{"formula": "Li2LaBiSe3S", "sg": "Pm", "xc": "r2SCAN", "average distance from Se to its 6 nearest neighbors [Å]": 2.953, "average distance from S to its 6 nearest neighbors [Å]": 2.826}
{"formula": "Na2LaBiSe4", "sg": "P2/m", "xc": "r2SCAN", "average distance from Se to its 6 nearest neighbors [Å]": 3.028}
{"formula": "NaAcPb2Se2S2", "sg": "Imm2", "xc": "r2SCAN", "average distance from Se to its 6 nearest neighbors [Å]": 3.075}
{"formula": "Sr3La3P3TeSe2", "sg": "Cm", "xc": "r2SCAN", "average distance from Se to its 6 nearest neighbors [Å]": 3.188, "average distance from Te to its 6 nearest neighbors [Å]": 3.268}
{"formula": "NaAcPb2Se3S", "sg": "Immm", "xc": "r2SCAN", "average distance from Se to its 6 nearest neighbors [Å]": 3.080}
{"formula": "La3Tl3S3Te2Se", "sg": "Cm", "xc": "HSE06", "average distance from Se to its 6 nearest neighbors [Å]": 3.166, "average distance from Te to its 6 nearest neighbors [Å]": 3.295}
{"formula": "MgPb4Se4S", "sg": "Immm", "xc": "PBEsol", "average distance from Se to its 6 nearest neighbors [Å]": 2.999}